First-principles data

TiMoTe4 (P-6m2), I substituting for Te (next to 3 Mo), 1 in 16 by DFT (LDA) (remark: doubtful: it includes the strain energy of another functional's geometry) -> energy of substitution 0.1 eV
rhombohedral La2Zn17 (R-3m, no. 166), Ca on the La site (Ca_La), 1-in-4 replacement by PET-MAD-S 1.6 (machine-learned potential) -> energy of substitution 0.7 eV
Mo2Se2TeS, Sn substituting for Mo (next to 2 Mo, 2 S, 3 Se and 1 Te) in a sheet, 1 in 12 by DFT-PBE -> energy of substitution 1.6 eV
half-Heusler HfNiSn (F-43m), Al substituting for Sn, 1 in 8 by DFT-PBE -> energy of substitution 0.7 eV
4H-barium ruthenate, Zr on the Ru site (Zr_Ru), 1-in-8 replacement by DFT (r2SCAN) (remark: doubtful: it includes the strain energy of another functional's geometry) -> energy of substitution -7.1 eV
rhombohedral Co5Pd (R32, no. 155), Ni on the Co site (Ni_Co) (next to 9 Co and 3 Pd), 1-in-20 replacement by DFT-PBEsol -> energy of substitution -0.1 eV
Zr2CSn MAX phase (P63/mmc), B substituting for C, 1 in 8 by DFT (r2SCAN) (remark: doubtful) -> energy of substitution 0.8 eV
LaNiSi (I41md), Zn substituting for Ni, under -1.5% of biaxial strain in the (001) plane (on the ordered crystal's own axes), 1 in 10 by DFT-PBEsol -> energy of substitution 0.4 eV
trigonal BiSb2Te3 (P3m1, no. 156), Se on the Te site (Se_Te) (site 2 of 6), 1-in-18 replacement by PBE+D3(BJ) -> energy of substitution -0.1 eV
ordered InTe0.5Se0.5, As on the Te site (As_Te) in a sheet, 1-in-9 replacement by PET-MAD-S 1.6 (machine-learned potential) -> energy of substitution 0.8 eV
trigonal HfZrTiN3 (P3m1, no. 156), Sn on the Ti site (Sn_Ti), +3% (0001) epitaxial strain, dopant fraction 1/4 by DFT (LDA) (remark: doubtful: it includes the strain energy of another functional's geometry) -> energy of substitution 6.5 eV
trigonal ordered Ge0.25Si0.75 (P3m1, no. 156), P on the Ge site (P_Ge), -1.5% (0001) epitaxial strain, dopant fraction 1/9 by PW91 (remark: doubtful: it includes the strain energy of another functional's geometry) -> energy of substitution 0.2 eV